hybrid DFT (HSE06) gives O₈TeTh₃ (space group No. 8) a theoretical smallest direct band-gap energy Eg,dir of 4.63 eV.
hybrid DFT (HSE06) predicts that Sr2Be(SO4)(OH)2F2 (space group C2) has an electron Fermi-surface complexity factor calculated with the HSE06 hybrid functional of 1, a HSE06 electron effective mass along the lightest direction of 0.50 m0, a maximum eigenvalue of the electron effective mass tensor at the HSE06 level of 0.59 m0, a minimum vertical separation between the two lowest conduction bands near the CBM (HSE06) of 1.27 eV, an assured Nv*K* for electrons (HSE06) of 1 and an assured electron density-of-states effective mass (HSE06) of 0.53 m0.